{"formula": "CdZnSSe", "sg": "P3m1", "case": "(11-20) surface, 6.1 Å film", "xc": "PBEsol", "remark": "doubtful: it includes the strain energy of another functional's geometry", "surface energy [J/m²]": 0.31}
{"formula": "orthorhombic hafnium dioxide(001) surface", "sg": "Pbca", "case": "film 15.2 angstroms in thickness", "xc": "PET-OMAD-S (machine-learned potential)", "surface energy [J/m²]": 1.72}
{"formula": "MnP-type nickel monosilicide(100) surface", "case": "film 10.3 angstroms in thickness", "xc": "PBEsol", "surface energy [J/m²]": 2.44}
{"formula": "MgCdZn2O4", "sg": "Amm2", "case": "(010) surface, 12.0 Å film", "xc": "PW91", "remark": "doubtful: it includes the strain energy of another functional's geometry", "surface energy [J/m²]": 2.36}
{"formula": "tetragonal dimanganese antimonide(100) surface", "sg": "P4/nmm", "case": "film 7.7 angstroms in thickness", "xc": "PBEsol", "remark": "not the ground state", "surface energy [J/m²]": 1.35}
{"formula": "tetragonal potassium iron arsenide KFe2As2(101) surface", "sg": "I4/mmm", "case": "film 7.2 angstroms in thickness", "xc": "PBE", "surface energy [J/m²]": 0.81}
{"formula": "orthorhombic Ta2W2Mo intermetallic", "sg": "Fmm2", "case": "(010) slab, film 6.8 angstroms in thickness", "xc": "r2SCAN", "remark": "doubtful: it includes the strain energy of another functional's geometry", "surface energy [J/m²]": 3.08}
{"formula": "rhombohedral Ca2PI(11-20) surface", "sg": "R-3m", "case": "film 12.9 angstroms in thickness", "xc": "LDA", "remark": "doubtful: it includes the strain energy of another functional's geometry", "surface energy [J/m²]": 0.81}